First-principles data

Sr2Zn4AlSn3 (space group C222), In substituting for Zn (site 2 of 3), 1 in 12 / HSEsol / density of states within about 0.4 eV of the Fermi energy 0.186 states/eV per atom
TaFeSi (space group Pnma, no. 62), molybdenum incorporated on the tantalum sublattice, 1-in-8 replacement / PBEsol / density of states within about 0.4 eV of the Fermi energy 0.732 states/eV per atom